Calculated properties

| Formula | System | Method | Remark | Position of the vertical -2 → -1 level above the top of the valence band of Si₀.₅Ge₀.₅ [eV] | Lattice relaxation energy following the vertical -2 → -1 transition [eV] | Configuration coordinate displacement ΔQ for the -1/-2 transition [amu^½ Å] |
|---|---|---|---|---|---|---|
| germanium vacancy close to the interface between SiO₂ and Si₀.₅Ge₀.₅(001) strained to the Si lattice constant | 2.0 Å into the Si0.5Ge0.5 from interface 2, at a site bonded to 1 Ge + 3 Si | HSE06 hybrid DFT | one site in one model; one charge is only metastable; a nearby site is lower; a lower state of another sort isn't counted; the defect moves or rebonds away from this site; includes a wider rearrangement of the stack; not converged with the cell's size; this method missed its lab check | 0.40 | 0.41 | 3.1 |